First-principles data

With HSE06 on r2SCAN geometries, we obtain for an H atom (neighbours Zn at 1.62 Å (which has 3 O), In at 1.77 Å (5 O); nearest O at 2.37 and 2.52 Å) at interstitial H (charge -1; as H on metal; nearest metals Zn at 1.6 Å, In at 1.8 Å, Ga at 2.5 Å, Zn at 3.0 Å and In at 3.2 Å) in a-InGaZnO4 (cooling rate 270 K/ps) (remark: such values missed their lab check, which had only other elements; a learned potential made the glass; usually not the lowest form at this charge) a quadrupole coupling C_Q of ²H of 0.096 MHz and a field-gradient asymmetry η of 0.17.